Simulation summary

Compound, Symmetry, Case, Functional, Remark, Result
orthorhombic ordered In0.25Al0.75P, Amm2, +1% biaxial strain in the (100) plane, HSE, -, calculated smallest direct gap 2.144 eV
Pt2Ni, Immm, spins alternating (110) planes, r²SCAN, -, density 17.77 g/cm³; mean distance to the nearest neighbour 2.652 Å
orthorhombic Na4Al3Ge, Pmm2, -, GGA-PBEsol, -, density 2.274 g/cm³; mean distance to the nearest neighbour 2.896 Å; lattice constant c 12.34 Å; mean distance from the Al site to its 2 nearest neighbours 2.658 Å
trigonal Ga4AlBAs6, P3m1, "+2% biaxial strain in the (11-20) plane, other dimensions held", r2SCAN0, -, calculated smallest direct gap 1.381 eV
In7GaTe3Se5, P3m1, at 4.5 GPa, PET-MAD-S 1.6+D3(BJ) (machine-learned potential), -, volume 27.6 Å³ per atom
trigonal Ta3W2CN4, P3m1, -, HSE, -, density of states within about 0.2 eV of the Fermi level 0.187 states/eV per atom
monoclinic FeCo4Si, C2/m, -, GGA-PBEsol, -, volume 10.6 Å³ per atom
Ni3Ag7, C2/m, -, SOGGA11, "doubtful: the average over energy may be far from the value at the Fermi level itself, and can even change the other way", density of states within about 0.2 eV of the Fermi level 0.774 states/eV per atom
MnGeTe3, R-3, no spin, rev-vdW-DF2, -, lattice constant a 6.948 Å; lattice constant c 17.69 Å; density 6.875 g/cm³; mean distance to the nearest neighbour 2.577 Å
orthorhombic Nb6Pd3Au, Amm2, -, MS0, doubtful, density of states within about 0.2 eV of the Fermi level 0.810 states/eV per atom
monoclinic ordered HfSe1.25S0.75, Pm, Pm order with 50% unlike pairs, rVV10, -, formation energy -1.42 eV per atom
rhombohedral Y4SeS2, R-3m, -, DFT-LDA, -, volume 22.5 Å³ per atom